DFT results

Compound  Case  Method  Remark  Result
Ca/Nb co-doped tetragonal HfO2 (P42/nmc) with 3.12% Ca and 6.25% Nb on the cation sites  zero stress, one Hf29Nb2CaO64 special quasirandom structure (SQS)  hybrid DFT (HSE06)  not checked against measurements; the tetragonal cell is distorted, and is tetragonal only on average  ε∞ (mean) 4.50
the aqueous cleavage of the Si-N bond of Si(NH2)3-N(SiH3)2 (a cluster model of silicon nitride) by HO2⁻ (keeping its O-O bond)  3 further explicit waters, etchant at 1 mol/L, associative path  B3LYP-D4/C-PCM  this method missed its lab check; ωB97M-V's Si-N barriers are far below those from measured etch rates  free energy difference at 25 °C between the two points that fix the ωB97M-V barrier (upper minus lower) 81.8 kJ/mol
Al(111)/wz-Al0.67Sc0.33N(0001)/Al(111) heterostructure under short-circuit conditions  8 cation planes thick, ordered alloy with zigzag chains of the rarer cation, fcc Al strained to fit the film, abrupt single-domain model, with 1 N removed and 1 O added for each outermost cation at its top interface  RPBE on r²SCAN+rVV10 geometries  not checked against measurements; an electrode reconstructed  ΔE (Pup state minus P_down state) 0.54 J/m²
(101)-oriented α-cristobalite SiO2 with 4.9 single surface silanol groups per square nanometer  etch step (*O)2ZrF2 + H2O(g) → (*O)ZrF2(OH)···*OH (H2O adding across the Zr-O back bond; once the site has reacted with 1 HF; Zr in place of the reacting Si atom; the site also has a dative bond to *OH), computational cell spanning 1.63 nm² in the surface plane  transition-state theory on r²SCAN+rVV10  this method missed its lab check on barriers  log₁₀ of the barrier-crossing rate (s⁻¹ per free site) from the gas phase at 250 °C and 1 Torr 4.6; log₁₀ of the barrier-crossing rate (s⁻¹ per free site) from the gas phase at 600 °C and 1 Torr 3.8; log10 of the elementary-step rate constant in s⁻¹ from the adsorbed state at T = 25 °C 1.3; log10 of the elementary-step rate constant in s⁻¹ from the adsorbed state at T = 250 °C 6.1; log10 of the elementary-step rate constant in s⁻¹ from the adsorbed state at T = 600 °C 8.7